Simulation summary

one sulfur atom incorporated substitutionally on the titanium sublattice 4.2 Å beneath the C49-TiSi₂(021) surface terminated by silicon, a shortest, c intermediate, b longest axis, S relaxes off-site by rev-vdW-DF2 (remark: the real surface would probably be partly covered by its own adatoms) -> height of S above the clean surface's top atoms -3.49 Å, displacement of S from the lattice site 0.99 Å, distance from S to the nearest Si 2.20 Å, distance from S to the nearest Ti 2.54 Å, Bader charge of S -1.30 e, largest displacement of a host atom 0.33 Å